First-principles data

[optB88-vdW] MoReS₂Te₂ (Imm2), point defect Teᵢ⁰, 24-atom supercell: mean density of states in a window of roughly ±0.4 eV centred on EF = 0.341 states/eV per atom
[r2SCAN+rVV10] Ni₃Au₂Cd₃ (Pmmm), point defect V_Au⁰ (next to 4 Cd and 8 Ni), vs. pure elements, 32 atoms/cell (remark: doubtful: it includes the strain energy of another functional's geometry): E_form = 1.75 eV
[DFT-PBEsol] ordered W₀.₅Mo₀.₅ (Cmmm): formation enthalpy = 0.00 eV/atom
[SCAN] Na₂LiN₃C₃O₃ (Cm) (remark: doubtful: it includes the strain energy of another functional's geometry): ΔE_mix vs. R3m NaNCO and R3m LiNCO = 7.004 meV per atom